Calculated properties

the reaction AlF3* → AlF2* + F* on Ru(0001) / rev-vdW-DF2 (remark: this method puts whole depositions too far uphill) / energy change of the surface reaction, each species adsorbed on its own: 0.88 eV
clean Mo(110) surface, reaction MoOF4 → MoOF3* + F* at a full inhibitor layer of (dimethylamino)trimethylsilane (bound by SiMe3(NMe2) → SiC5H14N* + ½ H2; 2.0 per nm²), less one molecule per cell,, surface cell area 1.54 nm² / optB88-vdW//r2SCAN+rVV10 (remark: not checked against measurements) / reaction energy with the products still adsorbed, referenced to the separated reactants: -4.17 eV